Calculated properties

When the ligand transfer F* + GeCl4 → Cl* + GeFCl3, which hands Cl to a top Si atom (originally bonded to 3 N and 1 F) on β-Si3N4(0001) with F and NH coverages of 6.0 and 6.0 nm⁻², respectively (1.50 nm² cell) is calculated with r2SCAN+rVV10, the difference in zero-point energy between the transition state and the adsorbed state (TS minus adsorbed) is -0.02 eV, the zero-point vibrational energy correction to the TS energy, with separated reactants as the zero of energy is -0.01 eV, the zero-point correction to the adsorption energy before reaction is 0.01 eV and the ZPE correction to the reaction energy (separated reactants → separated products) is -0.01 eV.

We ran r2SCAN+rVV10 on the etch step (*Ge)(*GeH)2GeH → the surface without it + GeH2(g) (GeH2 leaving, with its neighbour's H) on Ge(110) with a monolayer of H (one on each outermost Ge atom) (1.36 nm² cell) (remark: the saddle covers only part of the step) and found that its zero-point energy correction to the activation energy is -0.08 eV.